DFT results

| Crystal | Symmetry | Method | Remark | Result |
|---|---|---|---|---|
| Mn2CoPd | Fm-3m | r2SCAN | - | largest atom-resolved magnetic moment 3.70 Bohr magnetons; volume magnetization μ0M 2.01 T; absolute value of the spin polarization at EF 2 %; E(lowest non-FM order) − E(FM) 87 meV per magnetic atom |
| CoLa10NiSb11Th | #1 | r2SCAN | the magnetic order is undecided | largest atom-resolved magnetic moment 1.63 Bohr magnetons; volume magnetization μ0M 0.00 T; absolute value of the spin polarization at EF 0.00 %; E(lowest non-FM order) − E(FM) -3 meV per magnetic atom |
| O5VY2 | #19 | r2SCAN+U | the magnetic order is undecided | largest atom-resolved magnetic moment 0.76 Bohr magnetons; volume magnetization μ0M 0.11 T; E(lowest non-FM order) − E(FM) 0.0 meV per magnetic atom |
| NbFe2Rh3 | P-3m1 | r2SCAN | the magnetic order is undecided | largest atom-resolved magnetic moment 3.18 Bohr magnetons; volume magnetization μ0M 0.00 T; absolute value of the spin polarization at EF 0.00 %; E(lowest non-FM order) − E(FM) -1 meV per magnetic atom |
| Mn2NbAl | Fm-3m | PBEsol | - | largest atom-resolved magnetic moment 1.14 Bohr magnetons; volume magnetization μ0M 0.45 T; absolute value of the spin polarization at EF 97 %; E(lowest non-FM order) − E(FM) 54 meV per magnetic atom |
| O6Sc3V | #148 | r2SCAN+U | the magnetic order is undecided | largest atom-resolved magnetic moment 1.55 Bohr magnetons; volume magnetization μ0M 0.20 T; E(lowest non-FM order) − E(FM) 0.0 meV per magnetic atom |
| O6Ru2W | #136 | HSE06 | the magnetic order is undecided | largest atom-resolved magnetic moment 0.62 Bohr magnetons; volume magnetization μ0M 0.00 T; E(lowest non-FM order) − E(FM) -42 meV per magnetic atom |
| Co3NiY2 | #166 | r2SCAN | - | largest atom-resolved magnetic moment 1.57 Bohr magnetons; volume magnetization μ0M 0.39 T; absolute value of the spin polarization at EF 26 %; E(lowest non-FM order) − E(FM) 5 meV per magnetic atom |
| GeIn2PdTe5 | #194 | r2SCAN+rVV10 | the magnetic order is undecided | largest atom-resolved magnetic moment 0.17 Bohr magnetons; volume magnetization μ0M 0.02 T; absolute value of the spin polarization at EF 12 % |
| ZnNiRhO4 | Imma | r2SCAN+U | - | largest atom-resolved magnetic moment 1.56 Bohr magnetons; volume magnetization μ0M 0.16 T; absolute value of the spin polarization at EF 100 %; E(lowest non-FM order) − E(FM) 42 meV per magnetic atom |
| O6RuY2 | #61 | r2SCAN | - | largest atom-resolved magnetic moment 0.85 Bohr magnetons; volume magnetization μ0M 0.00 T; E(lowest non-FM order) − E(FM) -11 meV per magnetic atom |
| O4TcTi | #14 | r2SCAN | - | largest atom-resolved magnetic moment 1.56 Bohr magnetons; volume magnetization μ0M 0.00 T; E(lowest non-FM order) − E(FM) -171 meV per magnetic atom |
| CoIr2NiO6 | #146 | r2SCAN+U | - | largest atom-resolved magnetic moment 2.56 Bohr magnetons; volume magnetization μ0M 0.34 T; absolute value of the spin polarization at EF 100 %; E(lowest non-FM order) − E(FM) -11 meV per magnetic atom |
| Cl6Fe2Ni | #164 | r2SCAN+U+rVV10 | the magnetic order is undecided | largest atom-resolved magnetic moment 3.60 Bohr magnetons; volume magnetization μ0M 0.00 T; E(lowest non-FM order) − E(FM) -1 meV per magnetic atom |
| C2FeSc | #129 | r2SCAN | - | largest atom-resolved magnetic moment 2.13 Bohr magnetons; volume magnetization μ0M 0.00 T; absolute value of the spin polarization at EF 0.00 %; E(lowest non-FM order) − E(FM) -72 meV per magnetic atom |
| Gd2O5Ru | #15 | r2SCAN | - | largest atom-resolved magnetic moment 6.83 Bohr magnetons; volume magnetization μ0M 0.00 T; E(lowest non-FM order) − E(FM) -5 meV per magnetic atom |